Computed values

the gas-phase ion-pair formation e⁻ + ScI2 → ScI⁺ + I⁻ + e⁻
functional: CCSD(T)//ωB97X-D3(BJ)
remark: not checked against measurements
thermodynamic threshold energy at 0 K: 7.15 eV

gas-phase dissociative electron attachment e⁻ + ZnMe(NMe2) → ZnMe + NMe2⁻
functional: CCSD(T)//ωB97X-D3(BJ)
remark: not checked against measurements
thermodynamic threshold energy at 0 K: 2.68 eV

the gas-phase dissociative electron attachment e⁻ + SbCl4 → SbCl3 + Cl⁻
functional: CCSD(T)//ωB97X-D3(BJ)
remark: not checked against measurements
thermodynamic threshold energy at 0 K: -2.69 eV

loss of Br⁻ from InBr<sub>3</sub>(C<sub>2</sub>H<sub>4</sub>) on gas-phase electron attachment to leave neutral InBr<sub>2</sub>(C<sub>2</sub>H<sub>4</sub>)
functional: ωB97M-V//ωB97X-D3(BJ)
remark: not checked against measurements
thermodynamic threshold energy at 0 K: 0.05 eV